Computed values

Formula, Symmetry, Theory, Remark, Highest optical phonon frequency at Γ [cm-1]
orthorhombic tin lead silicide SnPb₆Si, "Amm2, No. 38", DFT-PBEsol, without LO-TO splitting, 148
monoclinic calcium zinc vanadium oxide CaZnV₂O₇, "C2, No. 5", PET-OMAD-S (machine-learned potential), without LO-TO splitting, 890